Simulation summary

Formula, Symmetry, Case, Functional, Result
O7P2Sb, "P21/c, monoclinic", -, DFT-r2SCAN, elastic modulus c11 121 GPa; elastic modulus c12 26.2 GPa; elastic modulus c13 18.6 GPa; elastic modulus c22 82.2 GPa; elastic modulus c23 10.1 GPa; elastic modulus c33 137 GPa
Bi2CuS4Tl, "Cmcm, orthorhombic", -, r2SCAN+rVV10, number of electrons in occupied 3d states per Cu atom 9.7; VBM-referenced center of mass of the occupied Cu 3d partial DOS -1.75 eV; number of electrons in occupied 3p states per S atom 4.7; VBM-referenced center of mass of the occupied S 3p partial DOS -3.10 eV
Ca4SiP4, P-43n, -, DFT-r2SCAN, mean Bader charge on calcium atoms 1.45 e; mean Bader charge on silicon atoms 1.90 e; mean Bader charge on phosphorus atoms -1.93 e
PuZnPO, R-3m, -, r2SCAN shifted to the HSE06 gap, long-wavelength index of refraction 3.08; electronic part of the relative permittivity (εel) 9.50; refractive index at a wavelength of 589 nm 3.16; Δn (long-wavelength limit) 0.355; double refraction for 589 nm light 0.464; direct optical absorption onset E_onset at 1 μm⁻¹ 1.58 eV
AgPd2Pt3, "P4/mmm, tetragonal", -, DFT-r2SCAN, (ρλ)_max (worst transport axis) 12.6 ×10⁻¹⁶ Ω m²; spin polarisation of the current 11 %
r-boron nitride, "R3m, rhombohedral", -, r2SCAN + SOC, valence-band spin splitting 0.00 meV; spin-orbit-induced spin splitting in the conduction band 0.00 meV
Ag3ScTe6Y2, "C2/m, monoclinic", -, r2SCAN+rVV10, B0 51 GPa
SrMnCoP2, I-4m2, -, DFT-r2SCAN, interband imaginary permittivity ε″ at 3 eV 8.8; interband imaginary permittivity ε″ at 5 eV 7.0
CuMg5Ni2O8, "P4/mmm, tetragonal", -, r2SCAN+U, shear modulus 107 GPa; elastic modulus 268 GPa; Poisson coefficient 0.25; mass density 4.84 g/cm3; bulk modulus 180 GPa; AU 0.27
ScMgZr2, P4mm, -, DFT-r2SCAN, E_form 0.01 eV/atom
GeLaPd, "P-6m2, hexagonal", -, DFT-r2SCAN, Drude plasma frequency 3.83 eV; rms Fermi velocity ⟨v_F²⟩^(1/2) 4.26 ×10⁵ m/s; product of electrical resistivity ρ and carrier mean free path λ 16.7 ×10⁻¹⁶ Ω m²; lowest Drude plasma frequency 3.67 eV; highest plasma frequency ωp in any direction 4.12 eV; product of bulk resistivity and mean free path (ρ0λ) along the optimal axis 12.3 ×10⁻¹⁶ Ω m²
Ga2Ru3Zr2, "C2/m, monoclinic", Ru-99 Mossbauer data, DFT-r2SCAN, mean isomer shift δ with respect to metallic ruthenium -0.31 mm/s
FNa3O10P2Ti2, "Fmm2, orthorhombic", -, DFT-HSE06, calculated band gap 5.28 eV
Mg4Ag5Al, P4/mmm, -, DFT-r2SCAN, mean Mg Bader volume 6.2 Å^3; mean Ag Bader volume 27.9 Å^3; mean Al Bader volume 11.3 Å^3
B2CoFeY, "I-4m2, tetragonal", -, DFT-r2SCAN, NN Co–B separation 1.97 Å; NN Fe–B separation 1.97 Å; NN Y–Fe separation 2.93 Å
GeSn, "P63mc, hexagonal", -, DFT-r2SCAN, number of electrons in occupied 5s states per Sn atom 1.3; DOS-weighted average of E − EF over occupied Sn 5s states -8.12 eV; number of electrons in occupied 5p states per Sn atom 2.4; DOS-weighted average of E − EF over occupied Sn 5p states -3.66 eV; number of electrons in occupied 4s states per Ge atom 1.4; DOS-weighted average of E − EF over occupied Ge 4s states -9.16 eV
GaIrNi, "Cm, monoclinic", -, DFT-r2SCAN, number of electrons in occupied 4p states per Ga atom 2.3; DOS-weighted average of E − EF over occupied Ga 4p states -4.64 eV
Cm2BrCl5, Pm, -, r2SCAN+rVV10, calculated direct band gap 3.72 eV
CCaCl2N2Yb, "Cm, monoclinic", -, DFT-r2SCAN, number of electrons in occupied 5d states per Yb atom 0.9; VBM-referenced center of mass of the occupied Yb 5d partial DOS -6.91 eV; number of electrons in occupied 4f states per Yb atom 13.9; VBM-referenced center of mass of the occupied Yb 4f partial DOS -0.08 eV; number of electrons in occupied 2p states per C atom 1.9; VBM-referenced center of mass of the occupied C 2p partial DOS -8.36 eV
AsBi2La6Te3, "C2/m, monoclinic", -, r2SCAN+rVV10, shear modulus 31.8 GPa; elastic modulus 80.8 GPa; Poisson coefficient 0.27; mass density 6.97 g/cm3; bulk modulus 58.6 GPa; AU 2.1
C14H14Cl2N2O4, "P-1, triclinic", -, r2SCAN+rVV10, me* 26.00 m0
As2BaPd, "Cmcm, orthorhombic", -, DFT-r2SCAN, "L* (CIELAB colour) 72; CIELAB red-green coordinate a* 7; CIELAB b* (+ yellow, − blue) 12; C* 14"
NaAgSe, P4/nmm, -, DFT-r2SCAN, B0 40 GPa
AlBiO6Sb, "P-31c, trigonal", -, DFT-HSE06, calculated energy gap including spin-orbit interaction 0.00 eV
indium oxybromide, "Pmmn, orthorhombic", -, r2SCAN+rVV10 shifted to the HSE06 gap, direct optical absorption onset E_onset at 1 μm⁻¹ 3.57 eV; calculated absorption onset relative to the band gap 0.25 eV; direct optical absorption onset E_onset at 10 μm⁻¹ 4.53 eV; absorption coefficient at 589 nm from direct transitions 0.00 per μm; ideal solar conversion efficiency of a 0.5 micron thick PV cell without phonon-assisted absorption 0.9 %
Al2BaMg5, "Immm, orthorhombic", -, DFT-r2SCAN, R(450 nm) 69 %; R(550 nm) 68 %; R(633 nm) 64 %; R(650 nm) 63 %
La6Mg4Pd13, "Im-3m, cubic", -, DFT-r2SCAN, E_form -0.81 eV/atom
MgRuSb, "P4/nmm, tetragonal", -, DFT-r2SCAN, mean Mg Bader volume 6.4 Å^3; mean Ru Bader volume 21.3 Å^3; mean Sb Bader volume 31.0 Å^3
MgPa2Rb2Se6, "C2/m, monoclinic", -, r2SCAN+rVV10, E_above_hull 30 meV/atom; cohesive energy of the solid 4.63 eV/atom; mass density 5.23 g/cm3; ΔEf with SOC -1.587 eV/atom
LaGa2Ge2, I4/mmm, -, DFT-r2SCAN, unsigned quadrupole coupling constant (QCC) of Ga 20.9 MHz; Ga NQR frequency ν_NQR (highest line) 10.4 MHz; main component Vzz of the EFG tensor at Ge -10.2 ×10²¹ V/m²; EFG asymmetry parameter η at the Ge site 0.00; unsigned quadrupole coupling constant (QCC) of Ge 48.2 MHz; Ge NQR frequency ν_NQR (highest line) 8.03 MHz
Ba3SrZn8, "P3m1, trigonal", -, DFT-r2SCAN, main component Vzz of the EFG tensor at Sr 0.30 ×10²¹ V/m²; EFG asymmetry parameter η at the Sr site 0.00; unsigned quadrupole coupling constant (QCC) of Sr 2.24 MHz; Sr NQR frequency ν_NQR (highest line) 0.374 MHz
F6LiSrV, "P312, trigonal", -, r2SCAN+U, electron effective mass mn* (density of states) 20 m0; effective density of states in the conduction band at 300 K 2.3e+21 cm⁻³; separation between the lowest conduction band and the next one of the same spin 2.17 eV; opposite-spin CB edge relative to the overall CB minimum 1.24 eV; hole DOS effective mass 24 m0; Nv at 300 K 3e+21 cm⁻³